compound & functional & remark & energy change upon incorporation by exchange with a surface atom [eV] \\
\hline
a single W adatom on Pt(111) under 1.5% of biaxial compression & r2SCAN+rVV10 & the program warned about an electronic state & -2.369 \\
a single Cu adatom on Al(111) with Co in a quarter of its top layer & PBEsol & the adatom is partly embedded, or the surface buckles under it; probably depends on the cell's size; the clean slab's structure differs between functionals; the added element's arrangement is assumed & 0.516 \\
a single Ge adatom on Cu(110) & r2SCAN+rVV10 & - & 0.284 \\
lone W atom adsorbed on Ti(0001) with both in-plane lattice constants expanded by 3% & PBEsol & functionals disagree on its spin & -1.399 \\
Co monomer on Mo(110) with a quarter of the first-layer atoms replaced by Sb & r2SCAN+rVV10 & the adatom is metastable, as it's lower once it enters or rearranges the surface; functionals disagree on its spin; the added element's arrangement is assumed & -1.702 \\